Formula	Space group	Theory	Result
La6AgAl2	Immm	r2SCAN meta-GGA	Al–Al nearest-neighbor distance 2.62 Å; distance between the nearest lanthanum and aluminum atoms 3.15 Å; distance between the nearest lanthanum and silver atoms 3.28 Å
Rb2CdGeTe4	I-42m	r²SCAN+rVV10	distance between the nearest germanium and tellurium atoms 2.62 Å; distance between the nearest cadmium and tellurium atoms 2.87 Å; Rb–Rb nearest-neighbor distance 3.64 Å
KNiAu3(CN)6	P312, No. 149	r2SCAN meta-GGA	distance between the nearest carbon and nitrogen atoms 1.16 Å; distance between the nearest gold and carbon atoms 1.98 Å; distance between the nearest nickel and nitrogen atoms 2.06 Å; distance between the nearest potassium and nitrogen atoms 2.93 Å
manganese metagermanate	Pmma, No. 51	r²SCAN+U	distance between the nearest germanium and oxygen atoms 1.90 Å; distance between the nearest manganese and oxygen atoms 2.08 Å
Ta5W4Cu	P4/mmm, No. 123	r2SCAN meta-GGA	distance between the nearest tantalum and copper atoms 2.73 Å; distance between the nearest tantalum and tungsten atoms 2.75 Å
Ti2CrIr2PdAl2	P-4m2	r2SCAN meta-GGA	distance between the nearest titanium and chromium atoms 2.61 Å; distance between the nearest titanium and iridium atoms 2.61 Å; distance between the nearest iridium and aluminum atoms 2.64 Å; distance between the nearest palladium and aluminum atoms 2.64 Å
Mn3FeSi4	R3	r2SCAN meta-GGA	distance between the nearest iron and silicon atoms 2.25 Å; distance between the nearest manganese and silicon atoms 2.32 Å
Cs2HgGaI3	Immm, No. 71	r²SCAN+rVV10	distance between the nearest mercury and gallium atoms 2.55 Å; distance between the nearest gallium and iodine atoms 3.04 Å; distance between the nearest cesium and iodine atoms 3.79 Å
Li2Mg3Si2	R3m, No. 160	r2SCAN meta-GGA	distance between the nearest lithium and magnesium atoms 2.65 Å; distance between the nearest lithium and silicon atoms 2.67 Å; distance between the nearest magnesium and silicon atoms 2.71 Å
Pd8Si2Te	C2/m, No. 12	r2SCAN meta-GGA	distance between the nearest palladium and silicon atoms 2.38 Å; distance between the nearest palladium and tellurium atoms 2.70 Å
LaPd3Ga9	C2/m	r2SCAN meta-GGA	distance between the nearest palladium and gallium atoms 2.62 Å; Ga–Ga nearest-neighbor distance 2.63 Å; distance between the nearest lanthanum and gallium atoms 3.18 Å
Sc3Au4Zn	P4/mmm, No. 123	r2SCAN meta-GGA	distance between the nearest gold and zinc atoms 2.80 Å; distance between the nearest scandium and gold atoms 2.87 Å
SrPt3Ge2	P63/mmc, No. 194	r2SCAN meta-GGA	distance between the nearest platinum and germanium atoms 2.49 Å; Pt–Pt nearest-neighbor distance 2.80 Å; distance between the nearest strontium and germanium atoms 3.33 Å
Li2CaLaF8	I-4, No. 82	r2SCAN meta-GGA	distance between the nearest lithium and fluorine atoms 1.87 Å; distance between the nearest calcium and fluorine atoms 2.34 Å; distance between the nearest lanthanum and fluorine atoms 2.40 Å
C6H6CuIN2O	P21/c, No. 14	r²SCAN+rVV10	distance between the nearest nitrogen and hydrogen atoms 1.01 Å; distance between the nearest carbon and hydrogen atoms 1.08 Å; distance between the nearest carbon and oxygen atoms 1.24 Å; distance between the nearest carbon and nitrogen atoms 1.34 Å; C–C nearest-neighbor distance 1.38 Å; distance between the nearest copper and nitrogen atoms 2.01 Å
MoNi3Pt2	C2/m	r2SCAN meta-GGA	Ni–Ni nearest-neighbor distance 2.41 Å; distance between the nearest nickel and platinum atoms 2.52 Å; distance between the nearest molybdenum and nickel atoms 2.55 Å
Ti4PN2S	P-6m2, No. 187	r2SCAN meta-GGA	distance between the nearest titanium and nitrogen atoms 2.12 Å; distance between the nearest titanium and phosphorus atoms 2.50 Å; distance between the nearest titanium and sulfur atoms 2.50 Å
Ba5Ca4Mg2	Pbam, No. 55	r2SCAN meta-GGA	distance between the nearest calcium and magnesium atoms 3.53 Å; distance between the nearest barium and magnesium atoms 3.74 Å; distance between the nearest barium and calcium atoms 4.19 Å
K5RhO4	Pmmn, No. 59	r2SCAN meta-GGA	distance between the nearest rhodium and oxygen atoms 1.91 Å; distance between the nearest potassium and oxygen atoms 2.63 Å
ordered Hf0.25Ti0.75Si	Pm, No. 6	r2SCAN meta-GGA	Si–Si nearest-neighbor distance 2.40 Å; distance between the nearest titanium and silicon atoms 2.56 Å; distance between the nearest hafnium and silicon atoms 2.62 Å
ordered FrI0.2Br0.8	Immm, No. 71	r²SCAN+rVV10	distance between the nearest francium and bromine atoms 3.67 Å; distance between the nearest francium and iodine atoms 3.74 Å
Gd4CCl6	Pbam, No. 55	r²SCAN+rVV10	distance between the nearest gadolinium and carbon atoms 2.47 Å; distance between the nearest gadolinium and chlorine atoms 2.75 Å
LaNi2Sn2	P4/nmm, No. 129	r2SCAN meta-GGA	distance between the nearest nickel and tin atoms 2.54 Å; distance between the nearest lanthanum and nickel atoms 3.31 Å
YAuSnSe3	Pnma, No. 62	r²SCAN+rVV10	distance between the nearest gold and selenium atoms 2.45 Å; distance between the nearest tin and selenium atoms 2.74 Å; distance between the nearest yttrium and selenium atoms 2.87 Å